DFT results

When the aqueous cleavage of the Si-C bond of Si(OH)3-CH2SiH3 (a cluster model of SiC or SiCO) by HF (3 further explicit waters, etchant at 1 mol/L, a second alternative to the lowest path found, direct path with no adduct) is calculated with ωB97M-V/SMD//B3LYP-D4 (remark: this method missed its lab check), the activation free energy at 25 °C (largest rise from the reactants or any earlier minimum) is 165.9 kJ mol⁻¹.

We ran r2SCAN ΔSCF on HSE06 geometries on a Ge atom (bonded to 1 O at 1.82 Å and 2 Ge at 2.44 to 2.47 Å; 2.0 Å from the defect's centre; 0.8 Å into the Ge from the interface) at interstitial H (charge -1; 1.0 Å into the amorphous GeO2 from the interface) in a stack of (001)Ge/GeO2 structure (remark: atoms' shifts narrowly missed their lab check; one small model of the interface; includes a wider rearrangement of the stack; atoms move off their sites; the H stays a proton, with its electrons on the stack's own atoms) and found that its binding-energy shift of the Ge 2p photoemission line from its mean position in the defect-free Ge interior is -0.82 eV.

We ran r2SCAN on HSE06 geometries on Ti on Hf's site next to Zr on Hf's site in HfO2 in Pca21 (charge -1, spin 1/2, about C1 symmetry, nucleus: Ti with 7 O at 2.03 to 2.39 Å, part of the defect and with the most spin) (remark: not checked against measurements; the electron may be partly the host's own) and found that its CQ(⁴⁷Ti) is 54.2 MHz.

When Mg at the Si position neighboring a missing Si atom in 4H-SiC (kk configuration on Si sites, total magnetic moment 1 μ_B for q = -1 and 2 μ_B for q = -2, metastable configuration for q = -2) is calculated with r2SCAN (remark: the same atoms are lower as another defect; may be a broken-symmetry spin state; the spin is unsure; the pair isn't bound at some charges; such energies were too low in their lab check), the Eem for electron capture at q = -1 (vertical, if radiative) is 0.94 eV, the vertical optical transition energy for electron ionization at q = -2 is 1.85 eV, the vertical transition energy for radiative hole capture, initial charge state -2 is 0.76 eV and the vertical photoionization energy for hole emission from charge state -1 is 1.66 eV.

When α-MoO3(010) (initially bare) at a coverage of 5.4 HF/nm² (cell area 1.29 nm²) is calculated with r2SCAN+rVV10 (remark: a rebuilt layer, which a real surface needn't reach; the slab may be too thin), the initial mean Bader charge of surface O later bonded to 1 added H is -1.13 e, the mean net atomic charge (Bader) after modification, surface O with 1 added H neighbours is -1.18 e, the mean O–Mo back-bond length before modification, for back bonds that stay intact, surface O bonded to 1 of the added H is 1.939 Å and the mean d(O–Mo) of intact back bonds, post-modification, surface O with 1 added H is 1.962 Å.

We ran ωB97M-V//ωB97X-D3(BJ) on the gas-phase reaction Mo(OH)2F4 + H2O → Mo(OH)3F3 + HF and found that its quantum tunnelling correction factor at 100 °C from the Eckart model for the highest transition state is 1.1, its quantum tunnelling correction factor at 200 °C from the Eckart model for the highest transition state is 1.1, its quantum tunnelling correction factor at 300 °C from the Eckart model for the highest transition state is 1.1 and its quantum tunnelling correction factor at 400 °C from the Eckart model for the highest transition state is 1.

When an O atom (bonded to 1 Ga and 3 Zn; 3.68 Å from the defect) at an O vacancy (charge +2; the missing O was bonded to 4 Zn; nearest metals Zn at 2.3 Å, Zn at 2.5 Å, Zn at 2.7 Å, Zn at 2.7 Å and Ga at 3.3 Å) in amorphous Ga-Zn oxide (Ga:Zn = 1:1) is calculated with LAK on r2SCAN geometries (remark: such values missed their lab check; a learned potential made the glass), the oxygen-17 quadrupolar coupling C_Q is -4.05 MHz.

We ran DD-RSH-CAM on Bi at the S position in triclinic Ge4SeS3 in P-1 (ordered alloy, Wyckoff position 2i, coordinated by 3 Ge at an average distance of 2.43 Å) and found that its shortest Bi–Ge separation, defect charge +1 is 2.76 Å, its Bi off-site displacement, q = +1 is 0.08 Å, its shortest Bi–Ge separation, defect charge 0 is 2.75 Å, its Bi off-site displacement, q = 0 is 0.19 Å, its shortest Bi–Ge separation, defect charge -1 is 2.75 Å and its Bi off-site displacement, q = -1 is 0.30 Å.

We ran TASK on the Si-site vacancy in the interface region of SiO2 on a 4H-SiC(11-20) substrate (at a depth of 5.3 Å in the 4H-SiC from interface 1, site bound to 4 C) (remark: one site in one model; the same calculation in HSE06 missed its lab check) and found that its spacing of the (q/q−1) and (q+1/q) charge transition levels, U_eff = ε(q/q−1) − ε(q+1/q), at q = -2 is 0.48 eV and its spacing of the (q/q−1) and (q+1/q) charge transition levels, U_eff = ε(q/q−1) − ε(q+1/q), at q = -3 is 0.55 eV.

When Fe at the Mg position in MgO (charge state +2, S = 2, approximate D4h symmetry) is calculated with DD-PBE0 on HSE06 geometries, the summed spin population Σρ(Fe) is 3.76 electrons, the summed spin population Σρ(Mg) is 0.02 electrons and the summed spin population Σρ(O) is 0.21 electrons.

We ran optB88-vdW//rev-vdW-DF2 on the reaction Mo((CH3)3CN)2(N(CH3)2)2* → Mo((CH3)3CN)2(CH3NCH2)(N(CH3)2)* + H* on Si-terminated tetragonal MoSi2(112) precovered with 19.4 Mo per nm² (1.65 nm² cell) (remark: the same calculation in rev-vdW-DF2 missed its lab check on clean surfaces' barriers; an adsorbed state may be short-lived; only an estimate, as no saddle converged) and found that its Ea from the adsorbed reactant is 0.36 eV.

We ran optB88-vdW//rev-vdW-DF2 on Ru(tmm) adsorbed on Al/Ru-terminated RuAl(110) (tmm: trimethylenemethane) (remark: the same calculation in rev-vdW-DF2 missed its lab check) and found that its E_form (ref. Ru(s), CH4(g), H2(g)) is 3.92 eV.

We ran harmonic transition-state theory on rev-vdW-DF2 on the reaction TiCp2(NH)* → TiCp2* + NH* on N/Ti-terminated TiN(100) (remark: this method missed its lab check on barriers) and found that its log10(k1/s⁻¹), forward step, T = 200 °C is -12.5, its log10(k1/s⁻¹), forward step, T = 300 °C is -7.9, its log10(k1/s⁻¹), forward step, T = 400 °C is -4.7 and its 300 °C reverse rate constant per site at unit coverages, log10(k/s⁻¹) is 10.5.

When an O atom (bonded to H and C, and to Pt of the surface) of intact adsorbed EtOH on bare Pt(111) (coverage 0.94 per nm²) is calculated with r2SCAN ΔSCF on r2SCAN+rVV10 geometries, the O 1s BE (vs. EF, one-point calibration to experiment) is 532.23 eV.

When the reaction O-H* + Al(iPr)3 → O-Al(iPr)2* + C3H8 (first ligand exchange) on hydroxylated α-Al2O3 (0001) with a bridging OH density of 15.3 nm⁻² (simulation cell of area 1.37 nm²) is calculated with r2SCAN+rVV10 (remark: the saddle covers only part of the step), the saddle-point distance R(H···C) of the bond formed in the reaction is 1.28 Å, the saddle-point distance R(Al···O) of the bond formed in the reaction is 1.84 Å, the saddle-point distance R(O···H) of the bond broken in the reaction is 1.43 Å, the saddle-point distance R(Al···C) of the bond broken in the reaction is 2.23 Å and the transition-state ν_imag (lower bound) is 784 cm⁻¹.

We ran LAK on r2SCAN geometries on an O atom (bonded to 3 Ga; 3.99 Å from the defect) at an O vacancy (charge 0; the missing O was bonded to 3 In and 1 Ga; nearest metals In at 1.7 Å, Ga at 2.1 Å, In at 2.3 Å, In at 2.4 Å and Ga at 3.0 Å) in amorphous In-Ga oxide (In:Ga = 1:2) (remark: such values missed their lab check; a learned potential made the glass) and found that its oxygen-17 quadrupolar coupling C_Q is 4.80 MHz.

We ran r2SCAN on a free-standing 1.22 nm thick (112) film of Pt2Si in I4/mmm (6 atomic layers) and found that its N(EF) is 0.264 states/(eV atom).

When As on Si's site next to Ga on Si's site in α-quartz SiO2 in P3221 (in its lowest form at each charge) is calculated with r2SCAN (remark: not checked against measurements), the P_min (q = 0), lowest principal value of the elastic dipole tensor Pij (P > 0 for expansion) is -1.1 eV, the middle principal value of the elastic dipole tensor Pij at q = 0 (positive = expands the crystal) is 1.6 eV and the maximum eigenvalue of the elastic dipole tensor Pij for q = 0 (positive = expansive) is 3.7 eV.

We ran r2SCAN+rVV10 on the band of the Y-O stretch of O bonded to Mo and Y (mixed with the Mo-Cl stretch of Cl bonded to Mo; one mode per cell) at the reacting site after the step O-H* + MoO2Cl2 → O-MoO2Cl* + HCl on hydroxylated (111) surface of bixbyite Y2O3 with a bridging OH density of 3.1 nm⁻² (simulation cell of 1.9 nm²) (remark: the product may have lower forms) and found that its bond length averaged over the stretching bonds is 2.419 Å, its Cartesian spring constant between the bonded atoms along the internuclear axis is 1.1 eV/Å² and its relative contribution of the named vibration to the band is 72 %.

We ran r2SCAN+rVV10 on a Zr atom (in Br3Zr; bonded to 3 Br, and to 3 O of the surface) of the adsorbed product of the step O-H* + ZrBr4 → O-ZrBr3* + HBr on monoclinic ZrO2(-111) hydroxylated to 4.5 bridged OH groups/nm² (adsorbed at a surface density of 0.75 × 10¹⁴ per cm²) (remark: the product may have lower forms) and found that its min. Zr-Br bond distance is 2.57 Å, its longest Zr–Br bond is 2.86 Å, its shortest Zr–O bond length to the surface is 2.00 Å, its d_max(Zr–O) to the surface is 2.12 Å and its vertical distance above the highest heavy atom of the adsorbate-free surface is 0.8 Å.

We ran LAK on r2SCAN geometries on an O atom (bonded to 3 Ga; 3.09 Å from the defect) at an O vacancy holding one H (charge +1; as H on metal; the missing O was bonded to 3 Ga; nearest metals Ga at 1.7 Å, Ga at 1.8 Å, Ga at 2.6 Å, Ga at 3.3 Å and Ga at 3.4 Å) in amorphous Ga-Zn-O with Ga:Zn = 5:1 (remark: such values missed their lab check; a learned potential made the glass; includes a lasting rearrangement of the glass) and found that its oxygen-17 quadrupolar coupling C_Q is 5.46 MHz.

When a stack of two identically oriented MoSi2N4 monolayers in the AbBcBbA BcCaCcB arrangement (compressed along the stacking direction at 1 GPa, stacking written bottom first, anions in caps) is calculated with HSE06-D3(BJ) on r2SCAN+rVV10 geometries (remark: not checked against measurements), the electrostatic potential step Δφ across the slab (vacuum above minus below) is 154.9 mV.

When a slab of hexagonal wurtzite Al0.86Sc0.14N(0001) in contact on both sides with the Mo-terminated surface of short-circuited MoN(0001) electrodes (single-domain ordered alloy film of 8 cation planes, less abundant cation in zigzag chains, atomically sharp contacts to NiAs-type MoN strained to the film) is calculated with spin-polarized r2SCAN+rVV10 on geometries relaxed without spin (remark: the same calculation in HSE06 missed its lab check), the electron barrier height for polarization directed away from the interface is 1.49 eV, the conduction-band offset from the electrode Fermi level (P toward the interface) is 2.10 eV, the p-type SBH (polarization away from the interface) is 2.43 eV and the hole SBH at the interface on the head side of the polarization vector is 1.82 eV.

We ran HSE06 on r2SCAN geometries on an O atom (bonded to 4 In; to 3 In without the defect; 3.98 Å from the defect) at an O vacancy holding one H (charge -1; as H on metal; the missing O was bonded to 3 In and 1 Zn; nearest metals In at 1.6 Å, In at 2.0 Å, Zn at 2.1 Å, In at 2.7 Å and In at 3.4 Å) in amorphous In-Ga-Zn oxide (In:Ga:Zn = 5:1:3) (remark: such values missed their lab check; a learned potential made the glass; it may ionize in a larger cell; metals trap two of the electrons, and in HSE06 such forms are almost never as stable as charge +1) and found that its oxygen-17 quadrupolar coupling C_Q is 3.66 MHz.